SrRhSn (P4/nmm), neutral B at an interstitial site, calculated in a cell of 24 atoms by TASK → density of states within about 0.4 eV of the Fermi level 0.681 states/eV per atom
CeS2 (cerium disulfide) (P4/nmm), S-site P (8-fold site), on 1 of 16 sublattice sites by MGGAC → density of states within about 0.4 eV of the Fermi level 0.460 states/eV per atom, spin polarisation near the Fermi level 69.01 %, largest spin moment on one atom 0.824 μB
VWCr2 (P4/mmm), W-site Zr, on 1 of 8 sublattice sites by DFT-HSE06 (remark: doubtful: the average over energy may be far from the value at the Fermi level itself, and can even change the other way) → density of states within about 0.4 eV of the Fermi level 0.549 states/eV per atom
In3AlSb4 (P-1) by DFT-PBEsol → density of states within about 0.4 eV of the Fermi level 0.549 states/eV per atom
CaRuRhC2 (I-4m2), Ru-site Pd, on 1 of 5 sublattice sites by DFT-PBEsol → density of states within about 0.4 eV of the Fermi level 0.298 states/eV per atom
Ca2Ir2GaSi (P4mm), Y substituting for Ca (8-fold site), 1 in 8 by rev-vdW-DF2 → density of states within about 0.4 eV of the Fermi level 0.437 states/eV per atom
MoAl5 (P6322), Al-site In (site 2 of 3), on 1 of 30 sublattice sites by DFT (LDA) → density of states within about 0.4 eV of the Fermi level 0.196 states/eV per atom
Sn6TeSe3S4 (P1) by DFT-PBEsol → density of states within about 0.4 eV of the Fermi level 0.359 states/eV per atom, energy of mixing from Sn3Te2S2 and Sn3Se2S2 in the C2/m structure 4.056 meV/atom
CoCu6 (R-3m), Cu-site Ag (site 1 of 3), doped with 4.17% silver by DFT-r2SCAN → density of states within about 0.4 eV of the Fermi level 0.389 states/eV per atom, spin polarisation near the Fermi level -29.15 %, net spin moment of the cell 7.259 μB, largest spin moment on one atom 1.890 μB
LaFeIn5 (P4/mmm), Mg substituting for In (12-fold site), 1 in 20 by HISS (remark: not the ground state; doubtful: the cells may be in different spin or electronic states, so their differences needn't come from the stated change) → density of states within about 0.4 eV of the Fermi level 0.362 states/eV per atom, spin polarisation near the Fermi level 4.32 %, net spin moment of the cell 10.98 μB, largest spin moment on one atom 2.970 μB
YB4 (yttrium tetraboride) (P4/mbm), Y-site Sr, on 1 of 8 sublattice sites by r2SCAN+SOC → density of states within about 0.4 eV of the Fermi level 0.118 states/eV per atom
TaNbSi3C5 (P3m1), Sb substituting for Ta, 1 in 4 by DFT-r2SCAN → density of states within about 0.4 eV of the Fermi level 0.281 states/eV per atom
Ni6Zn2C (P4/mmm), neutral O interstitial, 36-atom cell by DFT-r2SCAN (remark: doubtful: the average over energy may be far from the value at the Fermi level itself, and can even change the other way) → density of states within about 0.4 eV of the Fermi level 0.540 states/eV per atom
Hf10Ge7 (P-31m), neutral Ge vacancy (12-fold site), 34-atom cell by HSE12s → density of states within about 0.4 eV of the Fermi level 0.524 states/eV per atom
hcp cobalt by r2SCAN+rVV10 → density of states within about 0.4 eV of the Fermi level 0.818 states/eV per atom, spin polarisation near the Fermi level -66.94 %, largest spin moment on one atom 1.792 μB [measured: ordered moment 1.72 μB (for Co, 0 K, neutron diffraction)]
Rh2PtIn (P4/mmm), Cd substituting for In, 1 in 8 by LDA (VWN) → density of states within about 0.4 eV of the Fermi level 0.968 states/eV per atom
AuAg6In2 (C2/m) by DFT-PBEsol → density of states within about 0.4 eV of the Fermi level 0.268 states/eV per atom
Pt5Pd7 (Cm), neutral Pd vacancy (site 2 of 7), 36-atom cell by HSEsol → density of states within about 0.4 eV of the Fermi level 1.153 states/eV per atom
ZrIr2 (I41/amd), Ta substituting for Zr, 1 in 8 by DFT-PBEsol → density of states within about 0.4 eV of the Fermi level 0.564 states/eV per atom
Zr3TiN4 (P-1), neutral Zr vacancy (site 2 of 2), 32-atom cell by DFT (LDA) → density of states within about 0.4 eV of the Fermi level 0.312 states/eV per atom
Y2Ge2Bi (P4/mbm), neutral Y vacancy, 30-atom cell by r2SCAN+rVV10+SOC → density of states within about 0.4 eV of the Fermi level 0.436 states/eV per atom
Sn2Si5C4Ge3 (Cm), P substituting for Ge (next to 4 Si), 11.1% P by HISS → density of states within about 0.4 eV of the Fermi level 0.109 states/eV per atom
Ag2Cu7 (R-3) by DFT-r2SCAN → density of states within about 0.4 eV of the Fermi level 0.284 states/eV per atom
YRu2Ga2C (P4/mmm) by r2SCAN+rVV10 → density of states within about 0.4 eV of the Fermi level 0.416 states/eV per atom
Ag2CuSnTe4 (I-42m), neutral Sn antisite on the Cu site, calculated in a cell of 32 atoms by DFT-PBEsol → density of states within about 0.4 eV of the Fermi level 0.312 states/eV per atom
Fe2RhAu (P4/mmm) by DFT-PBEsol → density of states within about 0.4 eV of the Fermi level 0.830 states/eV per atom, spin polarisation near the Fermi level -31.06 %, largest spin moment on one atom 2.921 μB
1T-niobium disulfide (P-3m1), S-site Se, doped with 12.5% selenium by r2SCAN+D3(BJ)-ATM → density of states within about 0.4 eV of the Fermi level 0.521 states/eV per atom
BaSrZn2Sn2 (P-3m1), neutral Zn antisite on the Sn site, calculated in a cell of 24 atoms by DFT-HSE06 → density of states within about 0.4 eV of the Fermi level 0.276 states/eV per atom
Co2CuAl3 (P4/mmm) by DFT-r2SCAN → density of states within about 0.4 eV of the Fermi level 0.369 states/eV per atom
La2Zn6Ge3 (P-62m), Zn-site Al (7-fold site), on 1 of 18 sublattice sites by r2SCAN+SOC → density of states within about 0.4 eV of the Fermi level 0.204 states/eV per atom
Rh8Al (I4/mmm), neutral B at an interstitial site, calculated in a cell of 27 atoms by HSEsol → density of states within about 0.4 eV of the Fermi level 0.901 states/eV per atom
TaV2Fe3 (P4/mmm), neutral Ta monovacancy, calculated in a cell of 24 atoms by DFT-PBEsol (remark: doubtful) → density of states within about 0.4 eV of the Fermi level 1.177 states/eV per atom